DFT results

| Crystal | Space group | System | Theory | Result |
|---|---|---|---|---|
| Cs2MgF4 | I4/mmm, No. 139 | - | r2SCAN, of the electrons alone, at long wavelengths | refraction index 1.523; birefringence δ 0.009 |
| MgBe2P2 | P-3m1, No. 164 | - | DFT-r2SCAN | electronic contribution to the dielectric constant 8.63; frequency of the softest optical mode at the Brillouin-zone center 171 cm⁻¹; maximum zone-center phonon frequency with LO-TO splitting 571 cm⁻¹ |
| Sb2AsF9 | Ama2 | - | DFT-r2SCAN | E_f -2.4 eV atom⁻¹ |
| K4TaSe4F | P-43m, No. 215 | gap: G0W0, wavelength: 589, thickness: 500 | an independent-particle absorption spectrum (r2SCAN, shifted to G0W0's gap) | calculated absorption onset relative to the band gap 0.13 eV; index of refraction at 589 nm 1.91; birefringence at 589 nm 0.000 |